According to r2SCAN+rVV10, SnO [Pmn21] has an average electron effective mass of 0.35 m_e.
At the DFT (r2SCAN) level, MoN4Na2Sn [No. 82] shows an average electron effective mass of 0.52 m_e.
At the PBEsol+D3(BJ) level, P3RbZn4 [No. 166] shows a compression modulus of 62 GPa.
At the DFT (r2SCAN) level, Ti2Al3Ru3 [R-3m] shows an electronic density of states near the Fermi level (within about 0.4 eV) of 0.773 states/eV per atom, a G_VRH of 69.51 GPa, a Young's modulus (Voigt–Reuss–Hill average) of 183.5 GPa, a C11 of 278.1 GPa, a C12 of 124.3 GPa and a C13 of 101.5 GPa.
According to vdW-DF2, Cu2O4Y [No. 88] (remark: doubtful: it includes the strain energy of another functional's geometry) has a ΔHf of -2.0 eV/atom.
According to DFT (PBEsol), Na2Nb2SSe3 [No. 156] has a wavenumber of the lowest-lying optical phonon at the Brillouin zone centre (negative if imaginary) of 42.32 cm⁻¹.
At the PET-OMat-S (machine-learned potential) level, W2Mo8AlNi [P-1] shows a ΔHf of 0.0 eV/atom.
According to DFT (PBEsol), AlSr2Zn3 [No. 187] (+1% biaxial strain in the (11-20) plane) has a theoretical band gap of 0.0 eV.